First-principles data

compound, system, functional, remark, XPS chemical shift of Cr 2p3/2 vs. Cr bonded to 6 C in Cr(CO)6(g) (adsorbate-free surface work function added) [eV]
"clean NiSi(010) (Pnma setting, b the shortest axis)", "Cr atom (bonded to 6 C) of intact adsorbed Cr(CO)6, 0.89 nm⁻² coverage", PBEsol ΔSCF on r2SCAN+rVV10 geometries, "not checked against measurements; the thin slab distorts; the surface is metastable, as it has a lower form; at best metastable, as a reacted form is lower; less sure for a transition metal in a compound", -2.51